First-principles data

An O atom (neighbours Ga at 1.80 Å (which has 4 O), Zn at 1.95 Å (4 O), Ga at 1.95 Å (5 O)) in a-InGaZnO<sub>4</sub> at a low density of 5.24 g/cm³ (defect-free quenched configuration #2) was studied in LAK ΔSCF on r2SCAN geometries (remark: not checked against measurements; a learned potential made the glass), where its O 1s binding energy relative to the average for oxygen in the defect-free film equals 0.23 eV.